Calculated properties

compound & system & functional & normal kinetic energy of the departing fragment at 14.54 fs [eV] & normal kinetic energy of the departing fragment at 29.54 fs [eV] & normal kinetic energy of the departing fragment at 43.29 fs [eV] & normal kinetic energy of the departing fragment at 60.76 fs [eV] & normal kinetic energy of the departing fragment at 78.48 fs [eV] & normal kinetic energy of the departing fragment at 99.48 fs [eV] \\
\hline
initially bare monoclinic HfO2(-111), then modified (O replaced by 2 Br: 0.8 per nm²) & recoil ejection of HfBr from the surface, kick along the outward normal to the group HfBr as a whole with ligands that it shared with its neighbours, which has 6 Hf-O and 1 Br-Hf bonds to the surface and whose Hf lies 2.67 Å below the highest atom, 1.31 nm² cell at 0 K, one trajectory after a recoil of 20.61 eV, the departing fragment being the kicked atoms with any ligands that hung on them, less any that have broken away & r2SCAN molecular dynamics & 18.35 & 15.15 & 12.73 & 10.59 & 9.13 & 7.79 \\